In11Rb8 (space group No. 167) | r2SCAN | total magnetic moment per atom 0.04 μB/atom